Calculated properties

Crystal & Case & Functional & Remark & Initial-state O 1s binding-energy shift (relative to its element's mean in the defect-free film) [eV] & Initial-state O 1s binding-energy shift (relative to the same atom without the defect) [eV] \\
\hline
a-InGaZnO$_{4}$ at a low density of 5.24 g/cm³ & O atom (bonded to 2 In and 1 Ga; to 3 In and 1 Ga without the defect; 3.06 Å from the defect) at an O vacancy (charge 0; the missing O was bonded to 2 In and 1 Ga; nearest metals In at 1.7 Å, In at 1.8 Å, Ga at 2.2 Å, Ga at 2.9 Å and In at 3.4 Å) & r2SCAN meta-GGA & not checked against measurements; a learned potential made the glass; with the core hole its sign may differ & -0.16 & -0.47 \\